Crystal & Space group & Functional & Result \\
\hline
MnP$_2$O$_8$ & C2/c & r2SCAN+U & vibrational free energy (50 K) 98 meV/atom; vibrational free energy (100 K) 97 meV/atom; vibrational free energy (200 K) 91 meV/atom; vibrational free energy (298 K) 80 meV/atom; vibrational free energy (600 K) 14 meV/atom; vibrational free energy (1000 K) -123 meV/atom \\
LaSiP$_3$ & P2$_1$/c & HSE06 + spin-orbit coupling & undoped conductivity over relaxation time (900 K) 0.0046 ×10¹⁸ per Ω m s \\